First-principles data

LAK ΔSCF on r2SCAN geometries gives an O atom (of a hydroxyl; neighbours In at 2.19 Å (which has 6 O), In at 2.21 Å (5 O), In at 2.30 Å (5 O); H at 0.971 Å; 0.97 Å from the defect) at an O vacancy holding two H (charge +2; as one H on metal and a hydroxyl; the missing O was bonded to 2 Ga and 1 Zn; nearest metals Ga at 2.0 Å, Zn at 2.1 Å, Ga at 2.5 Å, Ga at 3.1 Å and In at 3.4 Å) in amorphous InGaZnO4 (remark: a learned potential made the glass; without the cell's charged background, about 0.2 eV higher per unit of positive charge) an O 1s core-level binding energy shift relative to the O average in the defect-free film of 1.76 eV.

r2SCAN ΔSCF on r2SCAN+rVV10 geometries predicts that an O atom (bonded to C, and to Hf of the surface) of intact adsorbed acetic acid on (-111)-oriented monoclinic HfO2 after surface hydroxylation (2.3 × 10¹⁴ terminal and 2.3 × 10¹⁴ bridging OH groups/cm²) (areal coverage of 0.76 per square nanometer) (remark: not checked against measurements; at best metastable, as a reacted form is lower) has a chemical shift ΔE_b of the oxygen 1s binding energy relative to oxygen bonded to carbon in AcOH vapour of -0.75 eV, an initial-state term of ΔE_B(O 1s) relative to O attached to C in AcOH gas of 0.90 eV and an O 1s BE shift due to final-state effects, referenced to O bound to C in AcOH vapor of -1.65 eV.

HSE06 ΔSCF on r2SCAN geometries gives interstitial H next to interstitial O in diamond cubic Si in Fd-3m (charge -1, atom: O with 2 Si at 1.60 to 1.68 Å, part of the defect) (remark: such values missed their lab check; one k-point can split like atoms by about 0.3 eV) an O 1s XPS chemical shift vs. interstitial O (q = 0) of -1.01 eV.

PBEsol ΔSCF on r2SCAN+rVV10 geometries gives an O atom (in C5H8O2; bonded to H and C; donating an H bond to O) of reacted acetylacetone (enol) (turned into C6H11O2 (with CH3 from the slab, on Si)) on (101) face of alpha-cristobalite SiO2 with 2.4 O-bound trimethylsilyl groups and 2.4 OH groups per square nanometre (areal coverage of 0.61 per square nanometer) (remark: not checked against measurements; one of several forms of this termination; other products may be lower) a core-level O 1s binding-energy shift (relative to O bonded to H and C in gaseous Hacac) of -1.53 eV.

HSE06 ΔSCF on r2SCAN geometries predicts that an O atom (of a hydroxyl; neighbours Ga at 1.90 Å (which has 3 O), In at 2.09 Å (6 O); H at 0.972 Å; 0.97 Å from the defect) at interstitial H (charge -1; as a hydroxyl; nearest metals Ga at 2.5 Å, In at 2.6 Å, In at 2.9 Å, Ga at 3.0 Å and In at 3.1 Å) in a-In-Ga-O (cation ratio In:Ga = 3:1) (remark: a learned potential made the glass; metals trap two of the electrons, and in HSE06 such forms are almost never as stable as charge +1; without the cell's charged background, about 0.2 eV higher per unit of positive charge) has an O 1s core-level binding energy shift relative to the O average in the defect-free film of 1.54 eV.

HSE06 ΔSCF gives an O atom (bonded to 2 Si at 1.63 Å with an angle of 163°; 3.3 Å from the defect's centre; 2.2 Å into the amorphous SiO2 from the interface) at a Si dangling bond (backed by three Si) with added F (charge 0; at the interface) in a stack of SiO2-on-silicon system with (001) substrate orientation (remark: atoms' shifts narrowly missed their lab check; one small model of the interface) an O 1s XPS peak shift toward higher binding energy from the average position inside the amorphous SiO2 before the defect is introduced of -0.14 eV.

LAK ΔSCF on r2SCAN geometries gives an O atom (neighbours Zn at 1.89 Å (which has 5 O), Zn at 2.06 Å (5 O), In at 2.14 Å (5 O), In at 2.47 Å (5 O); 2.85 Å from the defect) at interstitial H (charge -1; as H on metal; nearest metals In at 1.8 Å, In at 1.9 Å, Ga at 2.8 Å, In at 3.4 Å and Ga at 3.5 Å) in amorphous In-Ga-Zn-O (In:Ga:Zn = 2:1:1) (remark: not checked against measurements; a learned potential made the glass; usually not the lowest form at this charge; without the cell's charged background, about 0.2 eV higher per unit of positive charge) an O 1s core-level binding energy shift relative to the O average in the defect-free film of -0.93 eV.

PBEsol ΔSCF on HSE06 geometries predicts that an O atom (bonded to 1 Si at 1.59 Å and 1 Al at 1.78 Å with an angle of 132°; 2.7 Å from the defect's centre; 1.3 Å into the amorphous SiO2 from the interface) at an O vacancy (charge 0; 1.2 Å into the amorphous Al2O3 from the interface) in a stack of amorphous Al2O3 on amorphous SiO2 (remark: atoms' shifts narrowly missed their lab check; one small model of the interface) has an O 1s core-level shift relative to the same atom in the defect-free structure of -0.31 eV, an initial-state contribution to the O 1s core-level shift relative to the same atom without the defect of -0.03 eV and a final-state (screening) contribution to the O 1s binding energy shift relative to the same atom in the defect-free structure of -0.28 eV.

PBEsol ΔSCF on HSE06 geometries gives an O atom (bonded to 2 Al at 1.69 to 1.70 Å with an angle of 136°; 3.7 Å from the defect's centre; 1.9 Å into the amorphous Al2O3 from the interface) at an O vacancy (charge +2; 4.2 Å into the amorphous Al2O3 from the interface) in a stack of amorphous Al2O3 on amorphous In3GaZn2O8 (remark: atoms' shifts narrowly missed their lab check; one small model of the interface; includes a wider rearrangement of the stack) an O 1s core-level shift relative to the same atom in the defect-free structure of 0.18 eV, an initial-state contribution to the O 1s core-level shift relative to the same atom without the defect of 0.17 eV and a final-state (screening) contribution to the O 1s binding energy shift relative to the same atom in the defect-free structure of 0.01 eV.

HSE06 ΔSCF on r2SCAN geometries predicts that an O atom (of a hydroxyl; neighbours Zn at 2.06 Å (which has 4 O), In at 2.21 Å (5 O), In at 2.37 Å (5 O); H at 0.990 Å; 0.99 Å from the defect) at interstitial H (charge -1; as a hydroxyl; nearest metals Zn at 2.3 Å, Zn at 2.4 Å, Ga at 2.5 Å, In at 2.7 Å and In at 3.0 Å) in amorphous In-Ga-Zn oxide (In:Ga:Zn = 1:2:1) (remark: a learned potential made the glass; metals trap two of the electrons, and in HSE06 such forms are almost never as stable as charge +1; without the cell's charged background, about 0.2 eV higher per unit of positive charge) has an O 1s core-level binding energy shift relative to the O average in the defect-free film of 0.59 eV.

HSE06 ΔSCF gives an O atom (bonded to 1 Hf at 2.00 Å and 2 In at 2.18 to 2.29 Å; 0.3 Å into the InAs from the interface) in a stack of HfO2 on InAs(001) with In termination (remark: atoms' shifts narrowly missed their lab check; one small model of the interface; includes this model's interface dipole) an O 1s binding energy shift relative to the average inside the amorphous HfO2 of -1.24 eV.

r2SCAN ΔSCF gives an O atom (neighbours Zn at 1.92 Å (which has 4 O), Zn at 1.97 Å (6 O), In at 2.12 Å (5 O), Ga at 2.17 Å (6 O); 2.95 Å from the defect) at an O vacancy (charge 0; the missing O was bonded to 1 In, 1 Ga and 2 Zn; nearest metals Zn at 1.8 Å, Ga at 2.1 Å, In at 2.5 Å, Zn at 2.6 Å and Zn at 2.9 Å) in amorphous In-Ga-Zn-O (In:Ga:Zn = 1:1:2) (remark: not checked against measurements; a learned potential made the glass) an O 1s core-level binding energy shift relative to the O average in the defect-free film of -0.40 eV.